DFT results

| formula | space group | system | theory | remark | result |
|---|---|---|---|---|---|
| ZnInGaO4 | R3m | Sc_{Ga}, ordered cell, neutral defect density 1e20 cm⁻³ | r2SCAN + T-matrix and Boltzmann transport | this method missed its lab check; the real, disordered material conducts heat much less well | mean phonon-defect scattering rate at 0.5 THz (force-constant perturbation only) 0.0013 ns⁻¹; mean phonon-defect scattering rate at 1 THz (force-constant perturbation only) 0.022 ns⁻¹; mean phonon-defect scattering rate at 1.5 THz (force-constant perturbation only) 0.12 ns⁻¹; mean phonon-defect scattering rate at 2 THz (force-constant perturbation only) 0.56 ns⁻¹; mean phonon-defect scattering rate at 3 THz (force-constant perturbation only) 11 ns⁻¹; mean phonon-defect scattering rate at 4 THz (force-constant perturbation only) 11 ns⁻¹ |
| In-Ga-Zn oxide (amorphous, 1:1:2 metal atomic ratio) | - | O atom (neighbours Zn at 1.94 Å (which has 3 O), Zn at 1.96 Å (4 O), Zn at 2.11 Å (4 O), Zn at 2.26 Å (4 O); 2.72 Å from the defect) at an O vacancy (charge 0; the missing O was bonded to 1 In, 1 Ga and 2 Zn; nearest metals Ga at 1.7 Å, Zn at 1.7 Å, In at 1.8 Å, Zn at 2.3 Å and In at 3.4 Å), broadened by 1 eV, energy scale aligned to the experimental peak of ZnO | r2SCAN with half a core hole | such values missed their lab check; a learned potential made the glass | onset energy of the oxygen K-edge NEXAFS spectrum at the 0.25 Mb level 531.72 eV; center of mass of the O K-edge XAS spectrum between 528 and 548 eV 538.30 eV; X-ray absorption peak energy E_p (O K edge, 1st of 3 peaks) 535.2 eV; energy of the 2nd of 3 maxima in the oxygen K-edge X-ray absorption spectrum 537.3 eV; energy of the 3rd of 3 absorption maxima at the oxygen K edge 542.7 eV |
| bixbyite In2O3 | - | V_{In}, charge -2, spin 1/2, on the In site with 6 O at a mean 2.19 Å, about C1 symmetry, nucleus: In with 6 O at 2.13 to 2.23 Å, 4.71 Å from the atom with the most spin | HSE06 | this charge is never the stable one; the isotropic part lacks core polarization | isotropic hyperfine coupling constant a_iso for ¹¹⁵In -19.5 MHz; b(¹¹⁵In) (A∥ = a + 2b) 0.99 MHz |
| α-Al2O3 | - | Ga_{Al}, most stable configuration of each charge state | r2SCAN | not checked against measurements | P_min (q = 0), lowest principal value of the elastic dipole tensor P_ij (P > 0 for expansion) 4.0 eV; intermediate eigenvalue of the elastic dipole tensor in charge state 0 (positive for lattice expansion) 4.9 eV; largest principal value of the elastic dipole tensor in charge state 0 (positive for lattice expansion) 4.9 eV |
| In-Ga-Zn oxide (amorphous, 1:3:2 metal atomic ratio) | - | O atom (bonded to 2 Ga and 2 Zn; 3.20 Å from the defect) at an O vacancy holding one H (charge +1; as H on metal; the missing O was bonded to 3 Ga and 1 Zn; nearest metals Ga at 1.8 Å, Ga at 2.2 Å, Ga at 2.3 Å, Zn at 2.3 Å and Ga at 2.9 Å) | r2SCAN | not checked against measurements; a learned potential made the glass; without the cell's charged background, about 0.2 eV higher per unit of positive charge; with the core hole its sign may differ | initial-state O 1s core-level binding energy shift relative to the O average in the defect-free film 0.14 eV; O 1s binding energy shift without final-state effects, relative to the same atom in the absence of the defect 0.13 eV |
| α-cristobalite SiO2(101) with a surface NH2 density of 4.9 nm⁻² | - | reaction NH2* + BuSH → SBu* + NH3 (BuSH = butanethiol), 1.63 nm² surface unit cell | HSE06-D3(BJ)//r2SCAN+rVV10 | not checked against measurements; the slab has a lower form; the surface is metastable, as it has a lower form | ΔE_rxn (separated reactants → separated products) -0.11 eV |
| CH2OH(ads) → CH2(ads) + OH(ads) on ε-TaN(10-11) (N termination) | - | - | optB88-vdW//rev-vdW-DF2 | the same calculation in rev-vdW-DF2 missed its lab check | E_TS − E_IS, with the adsorbed reactant as initial state 0.37 eV |
| gas-phase dissociative electron attachment e⁻ + SeH(OEt) → Se(OEt) + H⁻ | - | - | CCSD(T)//ωB97X-D3(BJ) | not checked against measurements | minimum energy thermochemically required for the reaction at 0 K 2.26 eV |
| LiCaSi2 | Pnma | structure optimized with r2SCAN, axes chosen so that c > a > b | HSE06 + Boltzmann transport with a constant relaxation time | the same calculation in r2SCAN missed its lab check on Hall coefficients for a constant mean free path; so anisotropic that a polycrystal's value can lie far from the mean | ordinary Hall coefficient for B ∥ a and ω_cτ ≪ 1 at 295 K (R_H < 0 for electrons) 5.13 ×10⁻¹⁰ m³/C; weak-field ordinary Hall coefficient at 295 K with the magnetic field along the b axis 21.9 ×10⁻¹⁰ m³/C; 295 K low-field ordinary Hall coefficient (B along c, electrons negative, holes positive) 4.65 ×10⁻¹⁰ m³/C; direction-averaged ordinary low-field Hall coefficient R_H at 295 K (negative for electrons) 10.5 ×10⁻¹⁰ m³/C |
| OH-terminated monoclinic HfO2(-111) (2.3 terminal and 2.3 bridging OH nm⁻²) | - | reaction SiMe3(NMe2) → SiMe3* + NMe2* (with further changes of bonds; SiMe3(NMe2) = (dimethylamino)trimethylsilane), 1.31 nm² surface unit cell | HSE06-D3(BJ)//r2SCAN+rVV10 | not checked against measurements; other bonds change too | final-state energy with products adsorbed, relative to reactants at infinite separation -2.69 eV |
| diamond cubic Si | Fd-3m | O_{i}–H_{i} center, defect charge -1, Cs point symmetry | r2SCAN | - | defect bond length d_H-Si from a single-k-point calculation in the 64-site supercell 1.629 Å; minimum O-Si bond distance at the defect in the 64-site cell with one k-point 1.603 Å; total magnetic moment (spin contribution) 0 μ_B |
| Al2O3 layer on the (110) surface of In0.5Ga0.5As | - | O atom (bonded to 2 Al at 1.76 to 1.89 Å and 1 Ga at 2.05 Å; 1.0 Å into the amorphous Al2O3 from the interface) in a stack | HSE06 | one small model of the interface; the alloy is an ordered stand-in | q_O (IAO, ground state) -0.85 e |
| short-circuited TiN(111)/wz-Al0.67Sc0.33N(0001)/TiN(111) heterostructure with each electrode terminated by its Ti plane | - | monodomain ordered-alloy ferroelectric (zigzag minority-cation chains) 16 cation layers thick, B1 TiN constrained to its in-plane lattice, abrupt interfaces | r2SCAN+rVV10 | not checked against measurements; the electrode is strained by up to 5.6% | polarization along the film normal for the mid-film geometry at zero electric field, with respect to the layered hexagonal structure 109.5 μC/cm²; electric displacement at the centre of the film 111.0 μC/cm²; out-of-plane lattice strain in the center of the film relative to bulk under the same in-plane strain 0.3 % |
| clean (100)-oriented TiN surface | - | reaction SiMe2(nBu)(NMe2) → C8H20NSi* + H* (by C-H scission, with the H going to the surface's N; SiMe2(nBu)(NMe2) = butyl(dimethylamino)dimethylsilane), surface cell area 1.16 nm², p = 10 Pa | transition-state theory on rev-vdW-DF2//r2SCAN+rVV10 | this method missed its lab check on sticking probabilities; crowded by its periodic images; the product can fall back, so it assumes a further step that takes 1 s; with estimated vibrations | common logarithm of the net per-site reaction rate in s⁻¹ at 150 °C, competition from other reactions ignored -12.7; common logarithm of the net per-site reaction rate in s⁻¹ at 250 °C, competition from other reactions ignored -13.7; common logarithm of the net per-site reaction rate in s⁻¹ at 350 °C, competition from other reactions ignored -14.3; common logarithm of the net per-site reaction rate in s⁻¹ at 450 °C, competition from other reactions ignored -14.7 |
| amorphous indium-gallium oxide (1:1 In:Ga) | - | In atom (bonded to 6 O at 2.09 to 2.39 Å), quenched sample no. 3, free of defects | LAK on r2SCAN geometries | such values missed their lab check, which had only other elements; a learned potential made the glass | ¹¹⁵In NQCC (C_Q) -156 MHz |
| methanol/Ir(111) adsorption system with a clean substrate surface | - | molecular adsorption, coverage 0.98 nm⁻² | r2SCAN+rVV10 | - | d_min(O_ads-Ir_surf) 2.23 Å; largest Δr(C–O) upon adsorption 0.024 Å; largest Δr(O–H) upon adsorption 0.009 Å; largest Δr(C–H) upon adsorption -0.005 Å |
| Si2N2O | Cmc21 | vacancy of N, charge +2, spin 1/2, about C1 symmetry, nucleus: N with 3 Si at 1.68 to 1.75 Å, 3.21 Å from the atom with the most spin | HSE06 | this charge is never the stable one | ¹⁴N Fermi contact hyperfine constant 10.9 MHz; dipolar hyperfine coupling T of ¹⁴N (A∥ = A_iso + 2T) 5.01 MHz; ¹⁴N NQCC -1.76 MHz; nuclear quadrupole coupling asymmetry η 0.32; net spin within the atom's Voronoi cell 0.090 electrons; s-projected spin magnetization within the atom's PAW sphere 0.005 electrons |
| RuF4 adsorbed on Ru/Si-terminated CsCl-type RuSi(110) | - | - | rev-vdW-DF2 | this method missed its lab check | energy of adsorption (negative = exothermic) -3.77 eV; E_f [reference phases: Ru(s), HF(g), H2(g)] 0.30 eV |
| SiC | F-43m | slip by 1/2[1-10] on (111), shuffle set, 3% tensile strain normal to the slip plane, including work against the constant normal stress | LDA on r2SCAN geometries | not checked against measurements | unstable stacking energy, atoms relaxed laterally as well as along the fault normal 3380 mJ/m² |
| amorphous hydrogenated silicon carbonitride (a-SiCN:H) containing 39 at.% hydrogen (Si36N22C28H54 model) | - | reaction Si-CH3 + HF → Si-F + CH4 of one molecule with one Si-CH3 bond, site selected as typical, Si–C distance 1.87 Å, first shell of 2 N and 2 C for the attacked Si, 3 H and 1 Si for the leaving C, Si–C–neighbor angles 107°, 111°, 115° | transition-state theory on r2SCAN+rVV10 | not checked against measurements; the glass is a bond-switching model; no tunnelling or back reaction | log₁₀(k_0/s⁻¹) at 900 °C, with the zero-point term absorbed into the prefactor k_0 13.4 |
| 0°-aligned MoS2 homobilayer with a lateral offset midway between those of AbA BcB and AbA CaC stacking | - | stacking read from the bottom up, capitals denote anions, electrostatically doped in a symmetric double-gate geometry, carrier temperature 300 K, ions clamped | r2SCAN+rVV10 | not checked against measurements | F_elec w.r.t. AbA BcB stacking at a 2D electron density of 3×10¹³ cm⁻² 14.40 meV per unit cell |
| monoclinic ZrO2 | P21/c | F on O's site, charge 0, spin 1/2, on the O site with 3 Zr at a mean 2.09 Å, about C1 symmetry, nucleus: Zr with 7 O at 2.07 to 2.29 Å, 3.32 Å from the atom with the most spin | PBEsol on HSE06 geometries | hardly checked against measurements for such a metal; the orbital term is left out, and may be large; the isotropic part lacks core polarization | ⁹¹Zr anisotropic hyperfine coupling constant b (A∥ = a + 2b) -2.35 MHz |
| amorphous Ta2O5 surface with an OH density of 4.7 nm⁻² | - | MoCl5 adsorbed on a full inhibitor layer of (dimethylamino)trimethylsilane (bound by SiMe3(NMe2) + H* → SiC3H9* + C2H7N; 3.9 per nm²), 1.27 nm² surface unit cell | transition-state theory on HSE06-D3(BJ)//r2SCAN+rVV10 | not checked against measurements; one patch of a glass that a learned potential made; the slab has a lower form; with estimated vibrations | log10 of the molecular desorption rate constant in s⁻¹ at 250 °C 11.6; log10 of the molecular desorption rate constant in s⁻¹ at 400 °C 12.7 |
| the gas-phase reaction Te(iPr)2 + NH3 → Te(iPr)(NH2) + C3H8 | - | - | r2SCAN-D4//PBE0-D3(BJ) | not checked against measurements | enthalpy of reaction at 298 K 19.0 kJ/mol |